* tetragonal MgSc3Ir2(110) slab (P4/mmm), 8.8 Å thick: r2SCAN surface energy 1.47 J/m²
* cubic CaZrF6(001) slab (Fm-3m), 8.5 Å thick: HSE06 surface energy 0.28 J/m²
* monoclinic NiCo2Se4(001) slab, 5.3 Å thick: r2SCAN surface energy 0.83 J/m²
* Sc2In2S (R-3m), (11-20) surface, 3.5 Å film: PBEsol surface energy 0.96 J/m²
* tetragonal ZrNbGa(100) slab (P4/nmm), 7.6 Å thick: r2SCAN+D3(BJ)-ATM surface energy 2.40 J/m²
* HfTi4N5 (Immm), (010) surface, 4.3 Å film: r2SCAN surface energy 1.58 J/m²
* RuRh4 (I4/m), (001) surface, 5.7 Å film: r2SCAN surface energy 2.76 J/m²
* LaAg2Zn (R-3m), (11-20) surface, 9.1 Å film: rev-vdW-DF2 (remark: doubtful: it includes the strain energy of another functional's geometry) surface energy 1.01 J/m²
* rhombohedral V2O3(10-11) slab, 6.0 Å thick: PBEsol+SOC (remark: doubtful: it includes the strain energy of another functional's geometry) surface energy 1.76 J/m²
* triclinic Au3GeSb(010) slab (P-1), 18.7 Å thick: MACE-MPA-0 (machine-learned potential) (remark: doubtful) surface energy 0.26 J/m²
* cubic LiO2(001) slab (Pa-3), 4.8 Å thick: r2SCAN (remark: doubtful: the cells may be in different spin or electronic states, so their differences needn't come from the stated change) surface energy 0.07 J/m²
* tetragonal UBiTe(100) slab (P4/nmm), 4.3 Å thick: PBEsol+D4 (remark: doubtful: it includes the strain energy of another functional's geometry) surface energy 0.95 J/m²